Computed values

Q: What does SevenNet-0 (machine-learned potential) give for a neutral phosphorus antisite on the copper site (P_Cu) in monoclinic UCu2P2O10 [C2/m] (30-atom supercell, elemental reference states)?
A: The defect formation energy is -0.7 eV.

Task: estimate the PBEsol result for Ta4Nb4Co [I4/mmm].
Answer: mean atomic volume 17 Å^3/atom

Task: estimate the r2SCAN+rVV10 result for an orthorhombic Zr3SnN(100) slab [Cmcm] (6.9 Å thick layer).
Answer: E_vac − EF 3.4 eV

Q: What does PBEsol give for a neutral cobalt antisite on the hafnium site (Co_Hf) in hexagonal HfCoSn [P-62c] (supercell of 36 atoms)?
A: The near-Fermi-level density of states (DOS, window half-width ≈ 0.4 eV) is 0.581 states/eV per atom, the degree of spin polarisation around EF is -6.49 %, the total magnetization of the cell is 1.911 Bohr magnetons and the maximum spin magnetic moment on a single atom is 1.433 Bohr magnetons.

Q: What does rVV10 give for monoclinic CoPtSe4 [P2/m]?
A: The ΔHf is -0.3 eV atom⁻¹.

Task: estimate the PBEsol result for tetragonal Sc3Au2Cu [P4/mmm].
Answer: bulk modulus B 110 GPa

Q: What does PBEsol give for Cu substituting for Au (next to 3 Au and 4 In) in Au3In4Bi3 [P3m1] (1 in 9)?
A: The near-Fermi-level density of states (DOS, window half-width ≈ 0.4 eV) is 0.415 states/eV per atom.

Q: What does HSE12 give for an orthorhombic Ga5PSb4(010) slab [Imm2] (10.6 Å thick layer)?
A: The calculated energy gap is 1.3 eV.

Q: What does MACE-MPA-0+D3(BJ) (machine-learned potential) give for CdZnO2 [Pna21]?
A: The ΔHf is -1.4 eV atom⁻¹.

Q: What does LDA give for an orthorhombic Ta2WMn(100) slab [Pmma] (8.9 Å thick layer)?
A: The E_vac − EF is 4.9 eV.

Q: What does r²SCAN give for monoclinic In3AlN2As2 [Cm]?
A: The near-Fermi-level density of states (DOS, window half-width ≈ 0.4 eV) is 0.114 states/eV per atom.

Q: What does LDA give for a tetragonal TaW4Mo5(101) slab [P4/mmm] (12.4 Å thick layer)?
A: The E_vac − EF is 3.7 eV.

When CdSnO3 (perovskite type, Pnma) is measured, the density is 7.615 g/cm³ (X-ray cell volume).
Task: estimate the PBEsol result for rhombohedral CdSnO3 (cadmium metastannate) [R3c].
Answer: density ρ 7.421 g/cc, average nearest-neighbour interatomic distance 2.088 Å, lattice parameter a 5.545 Å, unit-cell edge length c 14.07 Å and mean interatomic distance between cadmium and its 3 nearest neighbouring atoms 2.208 Å

Task: estimate the MS-PBEl result for a tetragonal Sc2InAlN4(110) slab [P4mm] (11.1 Å thick layer) (remark: doubtful: it includes the strain energy of another functional's geometry).
Answer: surface energy 0.8 J m⁻²

Task: estimate the PBEsol result for Sc2SnSe [R-3m].
Answer: near-Fermi-level density of states (DOS, window half-width ≈ 0.4 eV) 0.667 states/eV per atom

Task: estimate the HSE06 result for tetragonal SrSc4Zn5 [P4/mmm].
Answer: near-Fermi-level density of states (DOS, window half-width ≈ 0.2 eV) 0.527 states/eV per atom

Task: estimate the r2SCAN+rVV10 result for orthorhombic YNiAlGa [Cmc2_1].
Answer: near-Fermi-level density of states (DOS, window half-width ≈ 0.4 eV) 0.399 states/eV per atom and energy of mixing ΔE_mix (reference states: YNiGa2 and YNiAl2, both in space group Cmcm) 0.135 meV per atom

Task: estimate the rev-vdW-DF2 result for Fe substituting for Ti in 1T-TiSe2 [P-3m1] (1 in 9).
Answer: lattice parameter a 3.488 Å, unit-cell edge length c 6.008 Å, average nearest-neighbor distance at the 6-coordinate dopant site 2.464 Å and relative change in volume per atom -1.528 %

Q: What does HISS give for a sheet of Ti2Pt3S5Se5 [Cm] (2 layers) (remark: doubtful: this k-mesh is coarse for a metal)?
A: The electron affinity χ is 5.5 eV.

Q: What does PBEsol give for a neutral missing hafnium atom (v_Hf) in cubic HfAg3S4 [P-43m] (32-atom supercell, elemental reference states)?
A: The defect formation energy is 7.3 eV.

Q: What does r2SCAN+D3(BJ) give for a sheet of monoclinic ZrNbTe4 [C2/m] (layer number N = 1)?
A: The calculated energy gap is 0.0 eV.

Q: What does HSE06 give for the (100) surface of Y2Ni2Cu3 [C2/m] (4.4 Å film)?
A: The E_vac − EF is 2.9 eV.

Q: What does r2SCAN+D3(BJ) give for a neutral missing sulfur atom (v_S) (next to 2 Hf and 1 Ti) in monoclinic HfTiS4 [P2_1/m] (36-atom supercell, elemental reference states)?
A: The defect formation energy is 3.0 eV.

Q: What does r2SCAN-L give for a sheet of monoclinic ZrSeTe [P2_1/m] (number of layers: 2)?
A: The ionization potential is 5.0 eV.

Q: What does PET-MAD-S 1.6 (machine-learned potential) give for a neutral native silver interstitial (Ag_i) in tetragonal Rb2PdAgF6 [I4/mmm] (30-atom supercell, elemental reference states)?
A: The defect formation energy is 2.2 eV.

Task: estimate the r²SCAN result for a cubic Au12Ge(001) slab [Im-3] (7.7 Å thick layer).
Answer: calculated energy gap 0.0 eV

Task: estimate the PBEsol result for tetragonal Pd5PtAl2 [I4/mmm].
Answer: ΔHf -0.6 eV atom⁻¹

Q: What does MVS give for a hafnium substitutional on molybdenum (Hf_Mo) in A15 Mo3Ir (Hf doping level: 4.17%) (remark: doubtful)?
A: The near-Fermi-level density of states (DOS, window half-width ≈ 0.4 eV) is 1.060 states/eV per atom.

Q: What does r²SCAN give for Ag substituting for Pd in FeCoPd2P2 [P-4m2] (1 in 8)?
A: The lattice parameter a is 3.622 Å, the unit-cell edge length c is 5.786 Å, the mean shortest interatomic distance from the doping site is 2.414 Å and the relative change in volume per atom is 1.102 %.

Task: estimate the PBEsol result for a selenium substitutional on fluorine (Se_F) in tetragonal KBrF4 (potassium tetrafluoridobromate(III)) [I4/mcm] (on 1 of 16 sublattice sites).
Answer: calculated energy gap between occupied and unoccupied states 0.645 eV

Task: estimate the PBEsol result for a cobalt substitutional on titanium (Co_Ti) (site 1 of 2) in orthorhombic BaTiO3 (barium titanium oxide) [C222_1] (on 1 of 6 sublattice sites).
Answer: total magnetization of the cell 1 Bohr magnetons and maximum spin magnetic moment on a single atom 0.744 Bohr magnetons

Q: What does PBEsol give for a monoclinic Sc2MnFeCGe2(010) slab [Cm] (9.2 Å thick layer)?
A: The average nearest-neighbour interatomic distance is 2.081 Å, the slab thickness between the outermost nuclei is 7.790 Å and the shortest interatomic distance is 1.752 Å.